DFT results

r2SCAN meta-GGA run on Nb3B3C [Cmcm] finished: Im ε_inter at ħω = 3 eV = 15, Im ε_inter at ħω = 5 eV = 11
r2SCAN meta-GGA run on Cd2GaPd [P63/mmc] finished: Im ε_inter at ħω = 3 eV = 12, Im ε_inter at ħω = 5 eV = 5.1
r2SCAN meta-GGA run on AlAuSm [Pnma] finished: Im ε_inter at ħω = 3 eV = 8.7, Im ε_inter at ħω = 5 eV = 8.2
r2SCAN meta-GGA run on Sc2Cu [Cmcm] finished: Im ε_inter at ħω = 3 eV = 8.7, Im ε_inter at ħω = 5 eV = 6.9
r2SCAN+rVV10 run on AuBa2Sb3 [Fmmm] finished: Im ε_inter at ħω = 3 eV = 10, Im ε_inter at ħω = 5 eV = 5.9
r2SCAN meta-GGA run on Cu2NiSc [I-4m2] finished: Im ε_inter at ħω = 0.5 eV = 12, Im ε_inter at ħω = 0.75 eV = 14, Im ε_inter at ħω = 1 eV = 21, Im ε_inter at ħω = 1.25 eV = 28, Im ε_inter at ħω = 1.5 eV = 24, Im ε_inter at ħω = 2 eV = 24
r2SCAN meta-GGA run on Ag12CuIn3 [P4/mmm] finished: Im ε_inter at ħω = 0.5 eV = 75, Im ε_inter at ħω = 0.75 eV = 43, Im ε_inter at ħω = 1 eV = 26, Im ε_inter at ħω = 1.25 eV = 18, Im ε_inter at ħω = 1.5 eV = 8.6, Im ε_inter at ħω = 2 eV = 5.1
r2SCAN meta-GGA run on HfZr12Bi3 [Pmmm] finished: Im ε_inter at ħω = 3 eV = 12, Im ε_inter at ħω = 5 eV = 10
r2SCAN meta-GGA run on WIr2 [Pnma] finished: Im ε_inter at ħω = 0.5 eV = 89, Im ε_inter at ħω = 0.75 eV = 69, Im ε_inter at ħω = 1 eV = 47, Im ε_inter at ħω = 1.25 eV = 34, Im ε_inter at ħω = 1.5 eV = 33, Im ε_inter at ħω = 2 eV = 34
r2SCAN meta-GGA run on LaRhAu2 [I4/mmm] finished: Im ε_inter at ħω = 0.5 eV = 9.1, Im ε_inter at ħω = 0.75 eV = 19, Im ε_inter at ħω = 1 eV = 17, Im ε_inter at ħω = 1.25 eV = 19, Im ε_inter at ħω = 1.5 eV = 23, Im ε_inter at ħω = 2 eV = 29
r2SCAN meta-GGA run on Au2PdZn4 [Cmmm] finished: Im ε_inter at ħω = 0.5 eV = 102, Im ε_inter at ħω = 0.75 eV = 62, Im ε_inter at ħω = 1 eV = 37, Im ε_inter at ħω = 1.25 eV = 22, Im ε_inter at ħω = 1.5 eV = 13, Im ε_inter at ħω = 2 eV = 8.0
r2SCAN meta-GGA run on CoMnPtTi [F-43m] finished: Im ε_inter at ħω = 3 eV = 23, Im ε_inter at ħω = 5 eV = 8.3
r2SCAN meta-GGA run on Fe2NiTi3 [P4/mmm] finished: Im ε_inter at ħω = 3 eV = 21, Im ε_inter at ħω = 5 eV = 12
r2SCAN meta-GGA run on La2Pt15Ag2 [R-3m] finished: Im ε_inter at ħω = 3 eV = 16, Im ε_inter at ħω = 5 eV = 6.4
r2SCAN meta-GGA run on Eu2O2S [P-3m1] finished: Im ε_inter at ħω = 0.5 eV = 13, Im ε_inter at ħω = 0.75 eV = 7.1, Im ε_inter at ħω = 1 eV = 5.3, Im ε_inter at ħω = 1.25 eV = 2.7, Im ε_inter at ħω = 1.5 eV = 1.4, Im ε_inter at ħω = 2 eV = 1.9
r2SCAN meta-GGA run on BiGePd5 [P4/mmm] finished: Im ε_inter at ħω = 3 eV = 11, Im ε_inter at ħω = 5 eV = 6.9
r2SCAN meta-GGA run on AgAuSe2 [P21/c] finished: Im ε_inter at ħω = 3 eV = 7.0, Im ε_inter at ħω = 5 eV = 8.7
r2SCAN meta-GGA run on NiPt3 [C2/m] finished: Im ε_inter at ħω = 0.5 eV = 121, Im ε_inter at ħω = 0.75 eV = 97, Im ε_inter at ħω = 1 eV = 61, Im ε_inter at ħω = 1.25 eV = 42, Im ε_inter at ħω = 1.5 eV = 33, Im ε_inter at ħω = 2 eV = 24
r2SCAN meta-GGA run on ErRh2Si2 [I4/mmm] finished: Im ε_inter at ħω = 3 eV = 9.5, Im ε_inter at ħω = 5 eV = 7.1
r2SCAN meta-GGA run on LaHfPt [P4/nmm] finished: Im ε_inter at ħω = 0.5 eV = 23, Im ε_inter at ħω = 0.75 eV = 18, Im ε_inter at ħω = 1 eV = 14, Im ε_inter at ħω = 1.25 eV = 16, Im ε_inter at ħω = 1.5 eV = 20, Im ε_inter at ħω = 2 eV = 19
r2SCAN meta-GGA run on Fe4ScTa [F-43m] finished: Im ε_inter at ħω = 3 eV = 16, Im ε_inter at ħω = 5 eV = 9.1
r2SCAN meta-GGA run on NiSn3Y [I4mm] finished: Im ε_inter at ħω = 3 eV = 16, Im ε_inter at ħω = 5 eV = 7.7
r2SCAN meta-GGA run on La3Pd2Zn9 [Immm] finished: Im ε_inter at ħω = 3 eV = 9.3, Im ε_inter at ħω = 5 eV = 7.5
r2SCAN+rVV10 run on ordered Hg0.5Cd0.5Po [R3m] finished: Im ε_inter at ħω = 0.5 eV = 5.6, Im ε_inter at ħω = 0.75 eV = 5.6, Im ε_inter at ħω = 1 eV = 6.4, Im ε_inter at ħω = 1.25 eV = 6.9, Im ε_inter at ħω = 1.5 eV = 8.7, Im ε_inter at ħω = 2 eV = 12